Crystal  Symmetry  System  Theory  Remark  Surface energy γ [J/m2]
AuIn2Sn2Sb  R-3m, no. 166  (11-20)-oriented surface, 5.4 Å film  r2SCAN+SOC  doubtful: it includes the strain energy of another functional's geometry  0.31